First-principles data

A (0 0 1) slab of PbSO$_3$ (lead(II) sulfite) (Pnma, #62) (10.2 Å film) was studied in GGA-PBEsol, where its specific surface energy equals 0.26 J/m2. Within GGA-PBEsol, Sc3InN4 (C2/m) is found to have a ΔH$_f$ of -1.50 eV atom⁻¹. the C54 titanium digermanide(1 0 0) surface (Fddd, #70) (5.0 Å film) was studied in r²SCAN (remark: doubtful: it includes the strain energy of another functional's geometry), where its specific surface energy equals 1.47 J/m2. Within rSCAN, TaCu$_3$Se$_3$S (R3m, #160) (remark: doubtful: it includes the strain energy of another functional's geometry) is found to have a ΔE$_{mix}$ vs. P-43m Cu$_3$TaS$_4$ and P-43m Cu$_3$TaSe$_4$ of -2.480 meV per atom. Cd substituting for Al in Ga2AlAs2Sb (P3m1) (1 in 4) was studied in LDA, where its energy of substitution equals 0.91 eV. Within MACE-MPA-0 (machine-learned potential), a neutral nitrogen vacancy (next to 3 Ge and 1 Si) in Ge$_5$SiN$_8$ (F-43m, #216) (28-atom cell, from the pure elements) is found to have a defect formation energy of 3.03 eV. Within PBE+D3(BJ), the AlGa$_2$BAs$_4$(11-20) surface (P3m1, #156) (5.8 Å film) is found to have a conduction band minimum below the vacuum level of 4.84 eV. Within GGA-PBEsol, a sheet of GaS (gallium(II) sulfide) (remark: doubtful) is found to have a mean nearest-neighbour distance of 2.346 angstrom and a Ga–neighbour distance averaged over the 4 closest atoms of 2.371 angstrom. Within optB88-vdW, the PdCoFe$_2$(0 0 1) surface (Cmcm, #63) (4.0 Å film) is found to have a net magnetization of 2.02 μ_B/atom. Phosphorus substituting for sulfur in Pd$_4$S (tetrapalladium sulfide) (P-42$_1$c, #114) (1 in 8) was studied in r²SCAN, where its DOS within ~0.4 eV of E$_F$ equals 0.546 states/eV per atom. the Pd$_2$Ag$_3$LiH$_4$(0 1 0) surface (Amm2, #38) (6.9 Å film) was studied in r²SCAN, where its workfunction equals 4.50 eV. Within RPBE, AgCo$_3$ (Pm-3m, #221) is found to have a DOS within ~0.4 eV of E$_F$ of 1.022 states/eV per atom, a degree of spin polarisation around E$_F$ of -74.80 % and a highest spin moment of any atom of 1.732 Bohr magnetons. Within SevenNet-0 (machine-learned potential), SnCoSc (Fmmm, #69) (remark: doubtful: it relaxed to a cell whose proportions differ from the given one's by over 8%) is found to have a ΔH$_f$ of -0.37 eV atom⁻¹. Within LDA, the Ni$_3$Fe$_2$(1 0 0) surface (C2/m, #12) (10.7 Å film) is found to have a workfunction of 4.29 eV. Within GGA-PBE, a neutral Sn vacancy (site 3 of 4) in Sn4GeS3Te2 (Cm) (30-atom cell, from the pure elements) (remark: doubtful: it includes the strain energy of another functional's geometry) is found to have a defect formation energy of 0.32 eV. Within GGA-PBEsol, CrFeB8 (P2/m) is found to have a DOS within ~0.4 eV of E$_F$ of 0.246 states/eV per atom and a ΔE$_{mix}$ vs. Pnnm FeB$_4$ and Pnnm CrB$_4$ of -4.348 meV per atom. Ir$_3$Co (Pm-3m, #221) was studied in r2SCAN+rVV10 (remark: doubtful: it includes the strain energy of another functional's geometry), where its enthalpy of mixing ΔH$_{mix}$ with respect to pure Fm-3m iridium and Fm-3m cobalt equals 120.3 meV per atom. Within LDA, a (0001) slab of VGe$_2$ (vanadium digermanide) (P6$_2$22, #180) (10.9 Å film) is found to have a DOS within ~0.2 eV of E$_F$ of 0.908 states/eV per atom, a degree of spin polarisation around E$_F$ of -0.58 % and a highest spin moment of any atom of 0.906 Bohr magnetons. A sheet of BaCaBi2S4F2 was studied in HSE06@PBE, where its conduction band minimum below the vacuum level equals 4.25 eV. Within LDA, indium substituting for tin in SnGe (F-43m, #216) (6.25% In) (remark: doubtful) is found to have a DOS within ~0.4 eV of E$_F$ of 0.117 states/eV per atom. Within GGA-PBEsol, a neutral silicon vacancy (next to 4 Si) in GeSi$_3$ (R3m, #160) (28-atom cell) is found to have an average outward displacement of the defect's nearest neighbors of -0.582 angstrom and a displacement d$_{max}$ of the most displaced host atom of 2.146 angstrom. MoWSTe$_3$ (C2/m, #12) was studied in HSE, where its computed lowest direct bandgap equals 1.386 eV. When bulk SiC (2H, P63mc) is measured, the band gap is 3.2 eV. Within PBE0@PBE, the wurtzite silicon carbide(11-20) surface (7.7 Å film, hydrogen-capped) is found to have a computed energy gap of 4.74 eV. the CuCoAl$_2$(1 1 0) surface (P4/mmm, #123) (4.0 Å film) was studied in LDA, where its DOS within ~0.2 eV of E$_F$ equals 0.845 states/eV per atom.